Sc8AgAu3Hg2Al2 (Cm)
functional: DFT (r2SCAN)
formation energy: -0.61 eV atom⁻¹

LaZnSi (#194)
functional: DFT (r2SCAN)
DOS near EF (about ±0.4 eV): 0.567 states/eV per atom

(10-10) HfZr2C3 surface (#164), 5.7 Å thin film
functional: DFT (PBEsol)
DOS near EF (about ±0.2 eV): 0.640 states/eV per atom

CdSn4Se5 (I4/m), (100) surface, 18.6 Å film
functional: DFT (r2SCAN)
ionisation energy: 4.43 eV

Ag4SnSe5 (#87)
functional: MACE-MPA-0 (machine-learned potential)
formation energy: -0.14 eV atom⁻¹

IrRh2Al8 (P1), neutral N interstitial, 33-atom cell
functional: DFT (LDA)
DOS near EF (about ±0.4 eV): 0.302 states/eV per atom

CuPd6AuSn4 (#164)
functional: DFT (PBEsol)
calculated band gap: 0.00 eV

L12 Fe3Ga (Pm-3m), Ti substituting for Ga, 11.1% Ti
functional: DFT (r2SCAN)
remark: doubtful
DOS near EF (about ±0.4 eV): 0.534 states/eV per atom
spin polarization ratio near the Fermi energy: -46.65 %
net spin magnetic moment per cell: 64.8 Bohr magnetons
highest spin magnetic moment among all atomic sites: 2.625 Bohr magnetons

AgC4N3 (#46), 2D slab, 2-layer
functional: rVV10
calculated band gap: 3.17 eV

Ge2Sb2SeTe4 (Cm), Pb substituting for Sb (next to 2 Se and 4 Te), 1 in 8
functional: DFT (LDA)
remark: doubtful: it includes the strain energy of another functional's geometry
energy of substitution: -0.25 eV

(11-20) Ti2InS surface (#160), 6.7 Å thin film
functional: hybrid DFT (HSE06)
DOS near EF (about ±0.2 eV): 0.547 states/eV per atom

SnAt2 (#186), 2D slab, 1 ML
functional: r²SCAN+rVV10
electron affinity (EA): 3.75 eV

Pd3Ni (P4/mmm), neutral N interstitial, 32-atom cell, Pd-rich
functional: DFT (PBEsol)
E_f: 0.74 eV

TiNb5 (#65)
functional: DFT (r2SCAN)
volume per atom: 17.8 Å³ per atom

ordered Fe3Si0.25Ge0.75 (#221)
functional: TM
remark: doubtful: it includes the strain energy of another functional's geometry
ΔH_mix relative to Fe3Ge (Fm-3m) and Fe3Si (Fm-3m): 2.229 meV atom⁻¹

Ga7P6As (#8), Ge(P) defect (site 4 of 6), site fraction 1/12
functional: OFR2
calculated largest spacing between adjacent energy levels near the Fermi level: 1.254 eV
calculated gap between the highest occupied and lowest unoccupied levels: 0.000 eV

(110) Ba2SrSeO6 surface (#225), 8.8 Å thin film
functional: hybrid DFT (HSE06)
mean nearest-neighbour (NN) spacing: 2.039 angstrom
slab thickness between the outermost nuclei: 8.196 angstrom
shortest interatomic contact: 1.731 angstrom

HfAuN (#166), Ag(Au) defect, site fraction 1/8
functional: PBEsol+SOC
energy of substitution: 0.49 eV

MnAl (#221), Zn(Mn) defect, site fraction 1/16
functional: PET-OMat-S (machine-learned potential)
energy of substitution: 0.89 eV

scheelite-type ScVO4 (#88), Te(Sc) defect, site fraction 1/10
functional: DFT (PBEsol)
energy of substitution: 8.05 eV

(10-11) Ca3N2 surface (#164), 17.8 Å thin film
functional: hybrid DFT (HSE06)
electron affinity (EA): 1.23 eV

BaCuAlSi2 (#119)
functional: DFT (PBEsol)
DOS near EF (about ±0.2 eV): 0.250 states/eV per atom

K2AuAgO4 (#38)
functional: MACE-MPA-0 (machine-learned potential)
formation energy: -0.89 eV atom⁻¹

(010) CrNiP surface (#62), 5.2 Å thin film
functional: hybrid DFT (HSE06)
remark: not the ground state
net magnetic moment μ: 1.08 μ_B/atom